Computed values

Within DFT-HSE06, Ba3HfZrTiO9 [P3m1, no. 156] (biaxially strained by +1% in the (0001) plane) is found to have a calculated band gap of 4.1 eV.

monoclinic zirconium(IV) molybdate [C2/c, no. 15] was studied in HISS, where its calculated band gap equals 5.1 eV.

Hf3TiO8 [C2/m] (on the lattice of Hf3ZrO8) was studied in DD-RSH-CAM+SOC, where its calculated band gap equals 5.3 eV.

ZnRhCuSi [F-43m, no. 216] was studied in r2SCAN-L, where its calculated band gap equals 0.0 eV.